Simulation summary

CsTlO2 (Fdd2) by DFT-r2SCAN → crystallographic density Dx 7.11 g/cm³, cohesive energy per atom 3.19 eV atom⁻¹
LaSc3Si3 (P21/c) by DFT-r2SCAN → crystallographic density Dx 4.02 g/cm³, signed distance to the hull of all other phases (positive above) 39 meV/atom, cohesive energy per atom 5.08 eV atom⁻¹, density of states at the Fermi energy 0.73 per eV per atom
CuFe5O8 (F-43m) by r²SCAN+U → crystallographic density Dx 5.21 g/cm³, signed distance to the hull of all other phases (positive above) 56 meV/atom
Mn20Al3C6 (Fm-3m) by DFT-r2SCAN → crystallographic density Dx 6.68 g/cm³, signed distance to the hull of all other phases (positive above) 104 meV/atom, cohesive energy per atom 4.20 eV atom⁻¹, density of states at the Fermi energy 0.60 per eV per atom
Ag4NiTe4 (P21/c) by r²SCAN+rVV10 → crystallographic density Dx 8.09 g/cm³, signed distance to the hull of all other phases (positive above) 43 meV/atom, cohesive energy per atom 3.16 eV atom⁻¹, density of states at the Fermi energy 0.20 per eV per atom
ZrSi2O6 (C2/c) by DFT-r2SCAN → crystallographic density Dx 3.50 g/cm³, signed distance to the hull of all other phases (positive above) 58 meV/atom, cohesive energy per atom 6.77 eV atom⁻¹
BaIr5B3 (C2/c) by DFT-r2SCAN → crystallographic density Dx 13.38 g/cm³, signed distance to the hull of all other phases (positive above) 75 meV/atom, cohesive energy per atom 6.58 eV atom⁻¹, density of states at the Fermi energy 0.64 per eV per atom
CaTi5Ag (Cmc21) by DFT-r2SCAN → crystallographic density Dx 4.61 g/cm³, signed distance to the hull of all other phases (positive above) 37 meV/atom, cohesive energy per atom 4.10 eV atom⁻¹, density of states at the Fermi energy 0.68 per eV per atom
MnCo2Al3 (P-3m1) by DFT-r2SCAN → crystallographic density Dx 5.72 g/cm³, cohesive energy per atom 4.31 eV atom⁻¹, density of states at the Fermi energy 0.343 per eV per atom
Zn2CrS4 (Cm) by r²SCAN+rVV10 → crystallographic density Dx 3.93 g/cm³, signed distance to the hull of all other phases (positive above) 67 meV/atom, cohesive energy per atom 3.66 eV atom⁻¹, density of states at the Fermi energy 0.06 per eV per atom
ZrCoPd2 (Cm) by DFT-r2SCAN → crystallographic density Dx 9.91 g/cm³, signed distance to the hull of all other phases (positive above) 81 meV/atom, cohesive energy per atom 5.21 eV atom⁻¹, density of states at the Fermi energy 0.34 per eV per atom
YP (P-6m2) by r²SCAN+rVV10 → crystallographic density Dx 4.25 g/cm³, cohesive energy per atom 5.46 eV atom⁻¹, density of states at the Fermi energy 0.031 per eV per atom [observed: YP (Fm-3m): density = 4.388 g/cm³ (X-ray), cohesive energy = 1051 kJ/mol (heats of formation)]
Zr6MnRu3Al2O2 (R-3m) by DFT-r2SCAN → crystallographic density Dx 7.49 g/cm³, signed distance to the hull of all other phases (positive above) 16 meV/atom, cohesive energy per atom 6.22 eV atom⁻¹, density of states at the Fermi energy 0.59 per eV per atom
Mg2Zn2SiN4 (P-1) by r²SCAN+rVV10 → crystallographic density Dx 4.38 g/cm³, signed distance to the hull of all other phases (positive above) 17 meV/atom, cohesive energy per atom 4.28 eV atom⁻¹
Be(PF6)F (R-3) by r²SCAN+rVV10 → crystallographic density Dx 2.48 g/cm³, signed distance to the hull of all other phases (positive above) 61 meV/atom, cohesive energy per atom 4.51 eV atom⁻¹
1T'''-MoS2 by r²SCAN+rVV10 → crystallographic density Dx 4.79 g/cm³, cohesive energy per atom 4.85 eV atom⁻¹ [observed: MoS2 (P63/mmc): cohesive energy = 5.13 eV per atom (heats of formation); MoS2 (hexagonal, molybdenite, P63/mmc): density = 5.06 g/cm³ (288 K)]
Fe6In7GaO21 (P63/m) by r²SCAN+U → crystallographic density Dx 6.22 g/cm³, signed distance to the hull of all other phases (positive above) 10 meV/atom
SrNiHf2O6 (Pmma) by r²SCAN+U → crystallographic density Dx 7.69 g/cm³, signed distance to the hull of all other phases (positive above) 55 meV/atom
CuNiFeS4 (Imma) by r²SCAN+rVV10 → crystallographic density Dx 4.51 g/cm³, cohesive energy per atom 4.15 eV atom⁻¹, density of states at the Fermi energy 0.404 per eV per atom
NiMoO3 (Pm) by r²SCAN+U → crystallographic density Dx 6.24 g/cm³, signed distance to the hull of all other phases (positive above) 84 meV/atom, density of states at the Fermi energy 0.07 per eV per atom
Y2NiFeO6 (P21/c) by r²SCAN+U → crystallographic density Dx 5.87 g/cm³, signed distance to the hull of all other phases (positive above) 12 meV/atom, density of states at the Fermi energy 0.12 per eV per atom
MnCoIrSi (F-43m) by DFT-r2SCAN → crystallographic density Dx 11.23 g/cm³, signed distance to the hull of all other phases (positive above) -11 meV/atom, cohesive energy per atom 5.50 eV atom⁻¹, density of states at the Fermi energy 0.22 per eV per atom
MnCo4Ru2B5 (P-3m1) by DFT-r2SCAN → crystallographic density Dx 7.76 g/cm³, signed distance to the hull of all other phases (positive above) 274 meV/atom, cohesive energy per atom 5.51 eV atom⁻¹, density of states at the Fermi energy 0.49 per eV per atom
NbO2 (Pnma) by DFT-r2SCAN → crystallographic density Dx 5.46 g/cm³, cohesive energy per atom 6.67 eV atom⁻¹, density of states at the Fermi energy 0.092 per eV per atom [observed: NbO2 (I41/a): density = 5.9 g/cm³ (X-ray); NbO2 (tetragonal, I41/a): cohesive energy = 6.9272 eV per atom (0 K)]